DFT results

Mo(110) (clean surface), surface Mo atom (bonded to H and 10 Mo, and to 2 C of the adsorbate; 0.2 Å above the adsorbate-free surface's top heavy atom) beside intact adsorbed (benzene)(1,3-cyclohexadiene)ruthenium, areal coverage of 0.89 per square nanometer by r2SCAN+rVV10 (remark: partly dissociated, with a bond stretched by over 18%) => length of the Mo–H bond 2.01 Å, length of the shortest molybdenum–molybdenum bond 2.70 Å, longest Mo–Mo bond 3.24 Å, length of the shortest molybdenum–carbon bond to the adsorbate 2.19 Å, longest Mo–C bond length to the adsorbate 2.48 Å